Compound, Space group, Method, Surface energy per unit area [J/m²]
LaSnTe₃(001), No. 129, r²SCAN+rVV10, 0.27